Calculations on TaNF2 (Pmc21) with r2SCAN+rVV10 yield a cell volume per atom of 15.5 Å^3/atom.
Calculations on Mn2 Sc2 Se5 (Cm) with r2SCAN+rVV10 yield a density of 5.00 g/cm3, an E_hull (compound itself excluded from the hull) of 22 meV/atom and a cohesive energy per atom of 4.70 eV atom⁻¹.